Computed values

We ran PBEsol ΔSCF on r2SCAN+rVV10 geometries on a C atom (in C2H6ClSi; bonded to 3 H and Si; C-Si 1.83 Å) of reacted SiMe2Cl2 (split into C2H6ClSi (on O) and Cl (on Al)) on clean (0001) face of Al2O3 in the alpha phase (0.73 nm⁻² coverage) (remark: its lab check passed, but had no case like this; other products may be lower) and found that its BE(C 1s) relative to E_vac of the surface prior to adsorption (single-line experimental calibration) is 288.66 eV.
When a C atom (in C4H12NOSi; bonded to 3 H and C; one of 3 alike) of the adsorbed product of the step O-SiH2(NHtBu)* + OH → O-SiH(NHtBu)(OH)* + H (earlier: SiH2(NHtBu)2 binds at O-H and loses NHtBu as tBuNH2) on hydroxylated α-cristobalite SiO2(101) (single silanols, 4.9 OH/nm²) (0.61 nm⁻² coverage) is calculated with PBEsol ΔSCF on r2SCAN+rVV10 geometries (remark: its lab check passed, but had no case like this; the product may have lower forms), the BE(C 1s) relative to E_vac of the surface prior to adsorption (single-line experimental calibration) is 290.28 eV.
We ran PBEsol ΔSCF on r2SCAN+rVV10 geometries on a C atom (in C4H13N2Si; bonded to N and 3 C) of the adsorbed product of the step N-SiH2(NHtBu)* + NH2 → N-SiH(NH2)(NHtBu)* + H (earlier: SiH2(NHtBu)2 binds at N-H and loses NHtBu as tBuNH2) on (0001)-oriented β-Si3N4 with surface concentrations of 6.0 × 10¹⁴ NH2/cm² and 6.0 × 10¹⁴ NH/cm² (0.67 nm⁻² coverage) (remark: its lab check passed, but had no case like this; the product may have lower forms) and found that its BE(C 1s) relative to E_vac of the surface prior to adsorption (single-line experimental calibration) is 290.37 eV.
We ran HSE06 ΔSCF on r2SCAN+rVV10 geometries on a C atom (bonded to 3 H and Si; one of 3 alike) of intact adsorbed SiMe3Cl on am-HfO2 with a surface F concentration of 6.7 at./nm² (0.84 nm⁻² coverage) (remark: its lab check passed, but had no case like this; one small patch, and a learned potential made the glass; the surface is metastable, as it has a lower form) and found that its BE(C 1s) relative to E_vac of the surface prior to adsorption (single-line experimental calibration) is 290.51 eV.
We ran r2SCAN ΔSCF on r2SCAN+rVV10 geometries on a C atom (in C2H6N; bonded to 3 H and N; C-N 1.42 Å) of reacted HfCp(NMe2)3 (split into C9H17HfN2 (on Al and N) and C2H6N (on Al)) on bare AlN (10-10) substrate (0.59 nm⁻² coverage) (remark: its lab check passed, but had no case like this; other products may be lower) and found that its BE(C 1s) relative to E_vac of the surface prior to adsorption (single-line experimental calibration) is 290.46 eV.
When a C atom (bonded to 2 C and O) of intact adsorbed phenol on bare (100)-oriented silicon surface with asymmetric dimers in a primitive (2×2) pattern (0.85 nm⁻² coverage) is calculated with HSE06 ΔSCF on r2SCAN+rVV10 geometries (remark: less sure, as electrons probably drifted into a level that the hole pulls down), the BE(C 1s) relative to E_vac of the surface prior to adsorption (single-line experimental calibration) is 290.82 eV.
We ran PBEsol ΔSCF on r2SCAN+rVV10 geometries on a C atom (in C12H21O2Ti; bonded to 3 H and C; one of 5 alike) of the adsorbed product of the step O-H* + Ti(C5Me5)(OMe)3 → O-Ti(C5Me5)(OMe)2* + MeOH on (001)-oriented anatase TiO2 after surface hydroxylation (4.7 × 10¹⁴ terminal OH groups/cm²) (0.78 nm⁻² coverage) (remark: its lab check passed, but had no case like this; the real surface's full reconstruction is left out; the product may have lower forms) and found that its BE(C 1s) relative to E_vac of the surface prior to adsorption (single-line experimental calibration) is 290.45 eV.